First-principles data

With r²SCAN, we obtain for intermetallic TaCoIr2 (P4/mmm) a net magnetization of 0.0 μ_B/atom.

Calculations on a Hf2ON2(010) slab (Pnma) with r²SCAN yield a surface energy per unit area of 1.2 J m-2.